Formula  Case  Method  Remark  Result
loss of one H atom from adsorbed NH₃ to the Mo(110) surface, leaving NH₂* and H*, at a CO precoverage of 12.5 per nm²  supercell area of 1.12 nm²  r²SCAN+rVV10//rev-vdW-DF2  not checked against measurements; the products may have a lower form, or attract  ΔrE for separately adsorbed species 0.22 eV
reaction Ti(N(CH3)2)3(Cp)* + H* → Ti(N(CH3)2)3* + CpH* on N/Ti-terminated TiN(100)  -  r²SCAN+rVV10//rev-vdW-DF2  this method puts whole depositions too far uphill  ΔrE for separately adsorbed species -1.12 eV
clean (111) facet of Cu  reaction [C2H5O]* + HfCp(NMe2)3 → NMe2* + [C2H5O]Hf(C5H5)(NMe2)2 (HfCp(NMe2)3 = (cyclopentadienyl)tris(dimethylamido)hafnium) at a full inhibitor layer of ethanol (bound by EtOH → C2H5O* + ½ H2; 4.7 per nm²), less one molecule per cell,, surface cell area 1.48 nm²  r²SCAN+rVV10  not checked against measurements  reaction energy from the separated reactants to the adsorbed products -1.06 eV; ΔE_rxn (separated reactants → separated products) -0.17 eV
otherwise H-covered Si(001)-(2×1) with an in-plane strain of −3.0%  reaction Cl* + H* → HCl(g) (recombinative desorption; both atoms leave one Si atom) with both atoms from the first of two neighbouring top atoms that aren't dimerised (SiH-Cl and SiH-H), 2.22 nm² supercell  HSE06-D3(BJ)//r²SCAN+rVV10  not checked against measurements  reaction energy including product desorption 2.34 eV; E_rxn, adsorbed final state, no desorption 2.03 eV; energy needed to release the adsorbed product into the gas phase 0.31 eV
amorphous InGaZnO₄ with 6.9 OH/nm²  reaction HfCl4 → HfCl3* + Cl* at a full inhibitor layer of butanethiol (bound by BuSH + OH* → C4H9S* + H2O; 5.2 per nm²), less one molecule per cell,, surface cell area 1.16 nm²  rev-vdW-DF2//r²SCAN+rVV10  not checked against measurements; one patch of a glass that a learned potential made; the slab has a lower form  reaction energy from the separated reactants to the adsorbed products -1.67 eV
surface decomposition of SiH₂Cl* to SiHCl* + H* on the Si termination of tetragonal-phase MoSi₂(112)  -  r²SCAN+rVV10//rev-vdW-DF2  not checked against measurements  ΔrE for separately adsorbed species -0.44 eV
the reaction HCOOH* → CHOH* + O* on Rh(111) precovered with 6.0 Cl per nm²  1.01 nm² cell  optB88-vdW//rev-vdW-DF2  not checked against measurements  ΔrE for separately adsorbed species 0.80 eV
Ge(001)-2×1 with H termination outside the reaction site and one C substituted for the first atom's dimer partner  reaction Cl* + H* → HCl(g) (recombinative desorption) at neighbouring atoms of two dimers in one row (Ge-Cl and Ge-H), 2.56 nm² supercell  RPBE//r²SCAN+rVV10  not checked against measurements  reaction energy including product desorption 1.66 eV
the reaction MoO(NH)* → Mo(NH)* + O* on Mo/N-terminated β-Mo2N(001)  -  rev-vdW-DF2  this method puts whole depositions too far uphill; the program warned about an electronic state  ΔrE for separately adsorbed species 1.60 eV
*HBr → *Br + *H on TiSi₂(021) (C49 phase, Si-terminated, a < c < b)  -  optB88-vdW//rev-vdW-DF2  not checked against measurements  ΔrE for separately adsorbed species -1.71 eV
clean Y₂O₃(111) surface of the bixbyite phase  ligand transfer O* + SF4 → O-SF3* + F*, which hands F to a top Y atom (originally bonded to 5 O), 1.94 nm² supercell  RPBE//r²SCAN+rVV10  not checked against measurements; the ligand ends on another atom  minimum ΔE_rxn over the sites sampled (separated reactants → product) -2.99 eV
otherwise hydrogen-terminated 4H-SiC(000-1) surface with steps one bilayer high  reaction SiCl2(g) → SiCl2* (addition to dangling bonds; the Si atom bridges the two sites) at an atom of a step's edge and the lower terrace's nearest (bare Si and bare C), 2.62 nm² supercell  r²SCAN+rVV10  not checked against measurements  reaction energy with the separated reactants as the zero of energy, to the product -4.09 eV